First-principles data

Crystal  Symmetry  Method  E$_{C}$ − E$_{F}$ at the n-type doping limit [eV]
I1 S8 Si2 Tb3  C2/c  the study of doping limits (r2SCAN+rVV10, against HSE06's band edges)  0.91